Computed values

RuNiPtIn [F-43m] / DFT-r2SCAN (remark: doubtful) / E_f: 0.03 eV per atom